At the r²SCAN with HSE06 band edges level, substitutional Tb on the vanadium site in AlV3O9 [C2/c, monoclinic] (8f site at (0.12, 0.1, 0.18), most favorable growth conditions for the defect) shows a formation energy E_f of the defect with charge +2 for a Fermi level at the top of the valence band of 1.55 eV, a formation energy E_f of the defect with charge +1 for a Fermi level at the top of the valence band of 2.78 eV, a formation energy E_f of the defect with charge -1 for a Fermi level at the top of the valence band of 7.49 eV and a formation energy E_f of the defect with charge -2 for a Fermi level at the top of the valence band of 9.88 eV.

According to r²SCAN with HSE06 band edges, V on Bi's site in tetragonal scheelite BiVO4 [I41/a] (in the growth that favours it most) has a formation energy E_f of the defect with charge +2 for a Fermi level at the top of the valence band of -1.07 eV, a formation energy E_f of the defect with charge +1 for a Fermi level at the top of the valence band of 0.05 eV, a formation energy E_f of the defect with charge 0 for a Fermi level at the top of the valence band of 1.73 eV and a formation energy E_f of the defect with charge -1 for a Fermi level at the top of the valence band of 4.13 eV.

According to r²SCAN+rVV10 with HSE06 band edges, substitutional As on the Ge site in SnGe7Te8 [R3m, rhombohedral] (9b site (0.17, 0.83, 0.33), under growth conditions most favorable to the defect) has a formation energy E_f of the defect with charge +1 for a Fermi level at the top of the valence band of 0.50 eV and a formation energy E_f of the defect with charge 0 for a Fermi level at the top of the valence band of 0.90 eV.

At the r²SCAN with HSE06 band edges level, substitutional Cl on the O site in palmierite (lead potassium sulfate) (6c site (0, 0, 0.33), most favorable growth conditions for this defect) shows a formation energy E_f of the defect with charge 0 for a Fermi level at the top of the valence band of 1.99 eV.

At the r²SCAN with HSE06 band edges level, interstitial Ba in BaGaF5 [P212121] (in the growth that favours it most) (remark: further charges may be stable) shows a formation energy E_f of the defect with charge +1 for a Fermi level at the top of the valence band of 1.28 eV.

According to r²SCAN with HSE06 band edges, substitutional Al on the Zn site in CdZn3O4 [Pmn21, orthorhombic] (under growth conditions most conducive to the defect, on the 2a site at (0, 0.82, 0.5)) (remark: further charges may be stable) has a formation energy E_f of the defect with charge 0 for a Fermi level at the top of the valence band of -0.04 eV.

According to r²SCAN with HSE06 band edges, interstitial O in BaSn(PO4)2 [C2/m] (in the growth that favours it most) has a formation energy E_f of the defect with charge +2 for a Fermi level at the top of the valence band of 1.53 eV.

According to r²SCAN with HSE06 band edges, the Cu interstitial in palladium(IV) fluoride (PdF4) [Fdd2, orthorhombic] (in equilibrium with the host's decomposition products) (remark: further charges may be stable) has a formation energy E_f of the defect with charge +1 for a Fermi level at the top of the valence band of 0.27 eV.